Si0.5Ge0.5(100)(2×1) with one F per dimer atom, etch step (*Ge)(*Si)SiF2 + HF(g) → (*Si)SiF3 + *GeH (HF breaking the Si-Ge back bond; once the site has reacted with 1 F2), Si centre initially coordinated by F at 1.59 and 1.59 Å, Si at 2.34 Å and Ge at 2.38 Å, 1.22 nm² supercell / transition-state theory on ωB97M-V//r²SCAN+rVV10 with a CCSD(T) cluster correction (remark: r2SCAN+rVV10 missed its lab check on barriers; one random arrangement of the alloy) / log10 of the gas-surface reaction rate per open site in s⁻¹ at 1 Torr and 25 °C, gas phase as the initial state -17.9 / log10 of the gas-surface reaction rate per open site in s⁻¹ at 1 Torr and 250 °C, gas phase as the initial state -9.3 / log10 of the gas-surface reaction rate per open site in s⁻¹ at 1 Torr and 600 °C, gas phase as the initial state -4.6 / log10 of the unimolecular rate constant in s⁻¹ at 25 °C, adsorbed state to transition state -15.2 / log10 of the unimolecular rate constant in s⁻¹ at 250 °C, adsorbed state to transition state -3.5 / log10 of the unimolecular rate constant in s⁻¹ at 600 °C, adsorbed state to transition state 2.6
clean Si(111)-2×2 with adatoms, reaction SiH3Cl(g) → SiH2Cl* + H* (dissociative adsorption; SiH2Cl goes to the Si rest atom and H to the Si adatom) at an adatom and the nearest rest atom (bare Si and bare Si), in-plane supercell area of 1.54 nm² / transition-state theory on RPBE//r²SCAN+rVV10 (remark: r2SCAN+rVV10 missed its lab check on barriers) / common logarithm of the reaction rate in s⁻¹ per open site under 1 Torr of reactant gas at 400 °C -4.6 / common logarithm of the reaction rate in s⁻¹ per open site under 1 Torr of reactant gas at 600 °C -3.0 / common logarithm of the reaction rate in s⁻¹ per open site under 1 Torr of reactant gas at 800 °C -2.0 / common logarithm of the reaction rate in s⁻¹ per open site under 1 Torr of reactant gas at 1000 °C -1.3
amorphous SiO2 surface bearing 1.4 free OH groups per square nanometer, etch step (*O)3SiF + HF(g) → (*O)2SiF2 + *OH (HF breaking the Si-O back bond), at the Si atom initially bonded to one F (1.58 Å) and three O (1.63, 1.63, 1.65 Å), 1.65 Å bond cleaved, 1.45 nm² surface cell / transition-state theory on HSE06-D3(BJ)//r²SCAN+rVV10 with a ωB97M-V cluster correction (remark: r2SCAN+rVV10 missed its lab check on barriers; one patch of a glass that a learned potential made; one site of one small amorphous model; other bonds change too; the surface is metastable, as it has a lower form) / log10 of the elementary-step rate per free surface site in s⁻¹ from the gas at p = 1 Torr and T = 25 °C -11.1 / log10 of the elementary-step rate per free surface site in s⁻¹ from the gas at p = 1 Torr and T = 250 °C -5.3 / log10 of the elementary-step rate per free surface site in s⁻¹ from the gas at p = 1 Torr and T = 600 °C -2.2 / common logarithm of the rate coefficient in s⁻¹ for crossing the barrier from the adsorbed state at 25 °C -9.8 / common logarithm of the rate coefficient in s⁻¹ for crossing the barrier from the adsorbed state at 250 °C -0.3 / common logarithm of the rate coefficient in s⁻¹ for crossing the barrier from the adsorbed state at 600 °C 4.7